Simulation summary

We ran DFT (r2SCAN) on an interstitial H atom in ZnO (lowest-energy structure taken separately for each charge) (remark: not checked against measurements) and found that its relaxation volume (charge +1, Fermi level at the valence band top) is 9.4 Å³, its relaxation volume (charge +1, Fermi level at the conduction band bottom) is 11.1 Å³, its slope of the formation energy with tensile biaxial strain in the (001) plane (charge +1, Fermi level at the valence band top) is -93 meV/% and its slope of the formation energy with tensile strain under uniaxial stress along [100] (charge +1, Fermi level at the valence band top) is -24 meV/%.
When an O atom (bonded to 1 Ga and 3 Zn; 3.01 Å from the defect) at an O vacancy (charge 0; the missing O was bonded to 1 Ga and 2 Zn; nearest metals Ga at 1.5 Å, Zn at 1.6 Å, Zn at 2.0 Å, Ga at 3.1 Å and Zn at 3.6 Å) in Ga-Zn-O in the amorphous phase (Ga:Zn at. ratio 1:2) is calculated with LAK on r2SCAN geometries (remark: such values missed their lab check; a learned potential made the glass), the quadrupole coupling C_Q of ¹⁷O is -1.94 MHz.
When the gas-phase dissociative ionization e⁻ + Nb(vinyl)Cl4 → NbCl4 + C2H3⁺ + 2 e⁻ is calculated with PBE0-D3(BJ)//ωB97X-D3(BJ) (remark: not checked against measurements), the thermochemical threshold energy at 0 K is 10.67 eV.
We ran HSE06 on r2SCAN geometries on a Ga atom (bonded to 4 O; 3.20 Å from the defect) at an O vacancy holding one H (charge -1; as H on metal; the missing O was bonded to 1 In, 1 Ga and 1 Zn; nearest metals Zn at 1.6 Å, Ga at 2.0 Å, In at 2.5 Å, Ga at 3.2 Å and Zn at 3.7 Å) in a-InGaZnO4 at a low density of 4.75 g/cm³ (remark: such values missed their lab check; a learned potential made the glass; metals trap two of the electrons, and in HSE06 such forms are almost never as stable as charge +1) and found that its quadrupole coupling C_Q of ⁷¹Ga is 15.0 MHz.
When the reaction SiH3CH3(g) → SiH3* + CH3* (dissociative adsorption) at two bonded surface atoms (bare Si and bare Si) on H/Si(110) surface, H-covered everywhere but the reaction site (1.25 nm² supercell) is calculated with transition-state theory on rev-vdW-DF2//r2SCAN+rVV10 (remark: r2SCAN+rVV10 missed its lab check on barriers), the log10 of the rate constant of crossing the barrier in s⁻¹ (from the adsorbed state, 800 °C) is 6.2 and the log10 of the rate constant of crossing the barrier in s⁻¹ (from the adsorbed state, 1000 °C) is 7.1.
When EtOH adsorbed on amorphous HfO2 with 6.7 F per nm² (molecularly adsorbed at 0.84 per nm²) is calculated with r2SCAN+rVV10 (remark: one small patch, and a learned potential made the glass; the surface is metastable, as it has a lower form; a bond of the surface opens), the shortest bond from adsorbate O to surface Hf is 2.20 Å, the shortest hydrogen bond (O-H···F, from the adsorbate's H to the acceptor) is 1.65 Å, the largest change in C-O bond length on adsorption is 0.028 Å, the largest change in O-H bond length on adsorption is 0.023 Å and the largest change in C-H bond length on adsorption is -0.010 Å.
When W_5 adsorbed on F-for-N substituted TiN(111) (the next N layer fully replaced by F) (lowest-energy structure found, unreacted with the surface) is calculated with DFT-PBEsol (remark: the same calculation in r2SCAN+rVV10 missed its lab check; a larger cell may hold a lower, longer shape; rests on an intact structure that is metastable against reacting with the surface; an idealized termination), the binding energy per atom against isolated adatoms (positive if bound) is 5.00 eV, the energy to detach one atom as an isolated adatom is 7.19 eV, the energy per atom relative to the bulk metal is 4.07 eV, the binding energy per atom against free atoms (positive if bound) is 5.07 eV and the energy to split into adsorbed clusters of 3 and 2 atoms is 7.95 eV.
We ran DFT-PBEsol on LaRh2Si2 (#139) (r²SCAN geometry) and found that its mean Fermi velocity is 5.00 ×10⁵ m/s.
When B3-type AlN with cation-site occupancies of 12.5% Be and 12.5% Si (relaxed lattice parameters and positions (zero stress), one Al36Be6Si6N48 SQS, no configurational averaging) is calculated with r2SCAN+rVV10 (remark: not checked against measurements), the energy relative to the wurtzite phase is 5.0 meV per formula unit.
When Sn replacing In in InP (q = +1) is calculated with PBEsol (partly with r2SCAN force constants) + T-matrix (remark: not checked against measurements; the defect's scattering is probably a little low; a weak resonance can come from the cell's size), the resonant phonon-scattering frequency is 2.7 THz.
We ran detailed balance with unit sticking on optB88-vdW//rev-vdW-DF2 on Mo(CH2CHCHCH2)3 adsorbed on the Mo(110) surface (remark: the same calculation in rev-vdW-DF2 missed its lab check on binding energies; some starts fell apart, so it may be short-lived) and found that its log10 of the desorption rate constant in s⁻¹ (200 °C) is -45.8, its log10 of the desorption rate constant in s⁻¹ (300 °C) is -34.6 and its log10 of the desorption rate constant in s⁻¹ (400 °C) is -26.7.
We ran transition-state theory on rev-vdW-DF2//r2SCAN+rVV10 on the etch step (*O)SiF3 + HCl(g) → *OH + SiClF3(g) (HCl breaking the last Si-O back bond; once the site has reacted with 2 HF) on a-SiO2 with 4.1 OH/nm² (Si site, starting bonds (Å): F 1.56, F 1.57, F 1.57, O 1.60, cell 1.45 nm²) (remark: r2SCAN+rVV10 missed its lab check on barriers; one patch of a glass that a learned potential made; one site of one small amorphous model; the surface is metastable, as it has a lower form) and found that its log10 of the rate of crossing the barrier in s⁻¹ (from the gas at 1 Torr, per free site, 25 °C) is -14.2, its log10 of the rate of crossing the barrier in s⁻¹ (from the gas at 1 Torr, per free site, 250 °C) is -7.2, its log10 of the rate of crossing the barrier in s⁻¹ (from the gas at 1 Torr, per free site, 600 °C) is -3.5, its log10 of the rate constant of crossing the barrier in s⁻¹ (from the adsorbed state, 25 °C) is -10.0, its log10 of the rate constant of crossing the barrier in s⁻¹ (from the adsorbed state, 250 °C) is -0.7 and its log10 of the rate constant of crossing the barrier in s⁻¹ (from the adsorbed state, 600 °C) is 4.1.
When m-Hf0.5Zr0.5O2 (space group P21/c) with uncompensated oxygen vacancies at 1.56% of oxygen sites (on a (001) polar-phase template at 0% epitaxial strain, in its own energetically favored orientation, one Hf16Zr16O63 quasirandom configuration) is calculated with DFT (r2SCAN) (remark: not checked against measurements), the shortest edge of the pseudocubic cell is 5.052 Å, the middle edge of the pseudocubic cell is 5.264 Å and the longest edge of the pseudocubic cell is 5.281 Å.
When the band of the Si-H stretch of SiH bonded to three C (5 modes per cell) at the reacting site before the step Si-H* + MoO2Cl2 → Si-MoO2Cl* + HCl on H-terminated 4H-SiC(0001) (one H per surface Si atom) (1.0 nm² surface cell) is calculated with DFT-PBEsol, the mean length of the stretching bonds is 1.505 Å.
When Al(CH3)Cl on the mixed aluminum/rhodium-terminated RhAl (110) surface is calculated with rev-vdW-DF2 (remark: this method missed its lab check), the formation energy (against Al(s), CH4(g), HCl(g) and H2(g)) is -2.16 eV.
When a free pair of neutral calcium and ruthenium atoms (lowest electronic state found, relative to the separated-atom limit) is calculated with scalar-relativistic LDA (remark: not checked against measurements), the interaction energy (1.2 Å apart) is 36.87 eV, the interaction energy (1.3 Å apart) is 20.72 eV, the interaction energy (1.4 Å apart) is 10.51 eV, the interaction energy (1.5 Å apart) is 4.237 eV, the interaction energy (1.6 Å apart) is 0.581 eV and the interaction energy (1.8 Å apart) is -2.236 eV.
We ran RPBE + harmonic transition-state theory on rescaled r2SCAN geometries and vibrations on Ar_i migration in Rh (#225) (remark: not checked against measurements; the small cell strains the interstitial, raising its energy; the small cell strains the saddle, raising its energy; most of the impurity would be trapped at vacancies, so a measured diffusivity would be lower) and found that its log10 of the diffusivity in m²/s (100 °C) is -13.3, its log10 of the diffusivity in m²/s (400 °C) is -10.2, its log10 of the diffusivity in m²/s (800 °C) is -8.8, its activation energy of diffusion (Arrhenius slope at 400 °C) is 0.51 eV and its log10 of the diffusion prefactor D0 in m²/s (400 °C) is -6.4.
When a pair of neutral Hg atoms in vacuum (lowest electronic state found, head-on collision, vs. center-of-mass energy) is calculated with scalar-relativistic ωB97M-V (remark: not checked against measurements), the distance of closest approach (at 1000 eV) is 0.804 Å and the distance of closest approach (at 3000 eV) is 0.603 Å.
We ran hybrid DFT (HSE06) on polar orthorhombic HfO2 (space group Pca2_1) with 3.12% of the cations replaced by Y and 3.12% by Nb (zero stress, single Hf30YNbO64 SQS, single domain, axis 1 ∥ long axis, axis 3 ∥ P (fluorite reference)) (remark: not checked against measurements) and found that its piezoelectric constant d33 is -1.6 pm/V, its piezoelectric constant d31 is -4.6 pm/V, its piezoelectric constant d32 is -1.5 pm/V, its piezoelectric constant d15 is -3.7 pm/V, its piezoelectric constant d24 is 5.9 pm/V and its piezoelectric constant d33,f of a clamped film (along c) is -3.27 pm/V.
We ran HISS on H_i near the a-SiO2/a-InGaZnO4 interface (distance to interface 2 = 1.9 Å, in a-InGaZnO4, CN(O) = 1 at q = +1, CN(O) = 1 at q = -1) (remark: one site in one model; the H stays a proton, with its electrons on the stack's own atoms; the same calculation in HSE06 missed its lab check) and found that its effective correlation energy U (charge 0) is -2.42 eV.
We ran ωB97M-V//ωB97X-D3(BJ) on gaseous IrCl3(NH2) (name: amidotrichloroiridium) and found that its change in the cation's energy on relaxing from the neutral's geometry is -0.91 eV.
When L12 ScRh3 (orientation-averaged, single crystal, diffuse surface scattering (p = 0)) is calculated with r2SCAN + a Boltzmann size-effect model (remark: not checked against measurements; its bulk resistivity comes from a calculation that missed its lab check), the thin-film resistivity at 295 K (5 nm thick) is 22.0 μΩ cm, the thin-film resistivity at 295 K (10 nm thick) is 18.1 μΩ cm, the thin-film resistivity at 295 K (20 nm thick) is 16.0 μΩ cm and the thin-film resistivity at 295 K (50 nm thick) is 14.8 μΩ cm.
When the reaction N-H* + WF6 → N-WF5* + HF (first ligand exchange) on NH2/H-terminated AlN(10-10), with one NH2 per surface Al and one H per surface N (0.93 nm² supercell) is calculated with transition-state theory on HSE06-D3(BJ)//r2SCAN+rVV10 (remark: r2SCAN+rVV10 missed its lab check on barriers; other bonds change too), the log10 of the rate constant of crossing the barrier in s⁻¹ (from the adsorbed state, 100 °C) is 3.0, the log10 of the rate constant of crossing the barrier in s⁻¹ (from the adsorbed state, 200 °C) is 5.2, the log10 of the rate constant of crossing the barrier in s⁻¹ (from the adsorbed state, 300 °C) is 6.6 and the log10 of the rate constant of crossing the barrier in s⁻¹ (from the adsorbed state, 400 °C) is 7.6.
We ran r2SCAN-D4//ωB97X-D3(BJ) on the gas-phase dissociative ionization e⁻ + MoO(NH2) → MoO⁺ + NH2 + 2 e⁻ (remark: not checked against measurements; a ground state's spin is unsure) and found that its thermochemical threshold energy at 0 K is 11.56 eV.
When trifluoroacetylacetone (enol) adsorbed on Ru(0001), with a quarter layer of O in hcp hollows (2×2) (molecularly adsorbed at 0.99 per nm²) is calculated with rev-vdW-DF2, the shortest bond from adsorbate C to surface Ru is 2.12 Å.
We ran DFT (r2SCAN) on a pair made of an interstitial O atom and substitutional N in Ge (experimental lattice constants, q = -1) and found that its Bader charge of Ge (one atom 4.6 Å from the defect's centre) is -0.02 e and its Bader charge of Ge (mean over 2 atoms 5.0 Å from the defect's centre) is -0.03 e.
When the etch step (*N)3Si(NH2) + HCl(g) → (*N)2SiCl(NH2) + *NH (HCl breaking the Si-N back bond) on NH2/NH-terminated a-Si3N4 (4.3 NH2 nm⁻², 4.3 NH nm⁻²) (Si site with initial Si-N bond lengths of 1.72, 1.75, 1.77 and 1.77 Å, cleavage of the 1.77 Å bond, 1.16 nm² surface cell) is calculated with RPBE//r2SCAN+rVV10 (remark: not checked against measurements; its edge-sharing tetrahedra may be unusually reactive; one patch of a glass that a learned potential made; one site of one small amorphous model; the surface is metastable, as it has a lower form), the reaction energy (from the separated reactants to the product) is 0.29 eV.
When the reaction MoO2Br2 → MoO2Br* + Br* on amorphous MoO3 with 4.1 × 10¹⁴ OH/cm² (model of Mo native oxide) (A = 1.46 nm², P = 10 Pa) is calculated with transition-state theory on HSE06-D3(BJ)//r2SCAN+rVV10 (remark: r2SCAN+rVV10 missed its lab check on sticking probabilities; from a constrained structure, not a true saddle; one patch of a glass that a learned potential made; the product can fall back, so it assumes a further step that takes 1 s; with estimated vibrations), the log10 of the net rate per site in s⁻¹, ignoring competing reactions (150 °C) is -8.8, the log10 of the net rate per site in s⁻¹, ignoring competing reactions (250 °C) is -9.8, the log10 of the net rate per site in s⁻¹, ignoring competing reactions (350 °C) is -10.5 and the log10 of the net rate per site in s⁻¹, ignoring competing reactions (450 °C) is -11.0.
When the etch reaction Cu(s) + H(Me2amd)(g) → Cu(Me2amd)(g) + 0.5 H2(g) (Me2amd = N,N'-dimethylacetamidinate) of Cu bulk (Fm-3m) is calculated with r2SCAN+rVV10, the overall reaction energy per atom removed is 3.38 eV.
When gaseous RuCl3(OH) (name: trichloro(hydroxo)ruthenium) is calculated with ωB97M-V//ωB97X-D3(BJ), the ground-state spin multiplicity is 1.
We ran HSE06-D3(BJ)//r2SCAN+rVV10 on a neutral Te atom on Si's site in H-covered Si(110) (1.25 nm² cell) (remark: r2SCAN+rVV10 missed its lab check; its electronic state is in doubt) and found that its segregation energy from the sixth atomic layer to the top atomic layer, with that site's H gone to the gas as ½ H2 (negative if favourable) is -1.32 eV.
When the gas-phase reaction [Mo(NH2)4]2 → 2 Mo(NH2)4 is calculated with a collision-limit estimate on ωB97M(2)//PBE0-D3(BJ) (remark: not checked against measurements; the functionals disagree widely), the log10 of an upper bound on the high-pressure rate constant in s⁻¹ (200 °C) is -9.5, the log10 of an upper bound on the high-pressure rate constant in s⁻¹ (300 °C) is -4.3 and the log10 of an upper bound on the high-pressure rate constant in s⁻¹ (400 °C) is -0.7.